{"compound": "MgVO3", "space_group": "Cmcm", "system": "titanium-on-vanadium substitution (Ti(V)), 1 in 6", "method": "BEEF-vdW", "remark": "doubtful: it includes the strain energy of another functional's geometry", "substitutional energy [eV]": -1.89}
{"compound": "Ti2Pd2InSb", "space_group": "Fdd2", "system": "tin-on-indium substitution (SnIn), 1 in 4", "method": "GGA-PBEsol", "substitutional energy [eV]": -0.26}